DFT results

BiI3-type vanadium(III) bromide by r²SCAN+rVV10//rev-vdW-DF2 (remark: not checked against measurements; open d shells are described poorly without a U) → formation energy (from solid V and Br₂ gas) -1.40 eV per atom
Cl on O's site in amorphous In-Ga-Zn oxide (In:Ga:Zn = 2:2:1), at an O site originally bonded to Ga at 1.86 Å, In at 2.09 Å, In at 2.23 Å, Fermi level at the conduction band minimum, against ½Cl2 and ½O2 by HSE06 (relaxed in HSE06) (remark: a learned potential made the glass; not checked against measurements; one site in one model) → formation energy in charge state +1 1.09 eV
As–Xe pair (neutral atoms, isolated), lowest state found, a positive value means Xe is the positive end of the dipole by scalar-relativistic r²SCAN → μ at 0.3 Å separation -1.76 D, μ at 0.35 Å separation 0.70 D, μ at 0.4 Å separation -0.85 D, μ at 0.45 Å separation -1.90 D, μ at 0.5 Å separation -2.79 D, μ at 0.6 Å separation 0.94 D
Mn solute in the Σ19 (331)/[11̄0] symmetrical tilt grain boundary of fcc Cu, solute coverage of one atom per 1.11 nm² by RPBE (remark: the same calculation in r2SCAN missed its lab check) → min E_seg vs. substitutional solute in bulk Cu (E_seg < 0: segregation favored) -0.15 eV